Simulation summary

crystal  system  theory  remark  Zr 3d core-level shift in the initial-state approximation, with respect to the same atom in the absence of the defect [eV]  final-state contribution to the Zr 3d core-level shift relative to the same atom without the defect [eV]
layer of (100)-oriented o-Hf₀.₅Zr₀.₅O₂ with an amorphous Al₂O₃ underlayer  Zr atom (bonded to 6 O at 2.12 to 2.29 Å; 2.1 Å from the defect's centre; 1.4 Å into the orthorhombic Hf0.5Zr0.5O2 from the interface) at an O vacancy (charge -1; spin moment 1 μB; at the interface) in a stack  PBEsol ΔSCF on HSE06 geometries  atoms' shifts narrowly missed their lab check; one small model of the interface; the alloy is an ordered stand-in  -1.11  -0.78